DFT results

Compound  Space group  Case  Functional  Remark  Adsorption energy per N atom (against ½ N2, negative if bound, without zero-point energy) [eV]
Ag  No. 225  free-standing (111) nanofilm (thickness 0.71 nm), slab of 3 atomic layers, ordered N adlayer (6.9 atoms/nm²) on the top surface  DFT-r2SCAN  not checked against measurements; magnetic here, unlike the bulk, perhaps spuriously; the adsorbed layer is unstable against desorbing as molecules  3.23